Q: What does r2SCAN+rVV10 give for an inhibitor layer of butanethiol (bound by BuSH + OH* → C4H9S* + H2O) on a-Ta₂O₅ with a surface OH coverage of 4.7 per nm² (1.27 nm² cell, 0.8 molecules per nm²) (remark: one patch of a glass that a learned potential made; the slab has a lower form)?
A: The mean length of the S-Ta bonds to the surface is 2.49 Å, the mean Bader charge of a molecule's largest adsorbed fragment is -0.51 e and the change in the cell's dipole moment from the uninhibited surface (positive if its positive end points outward) is -0.09 e Å.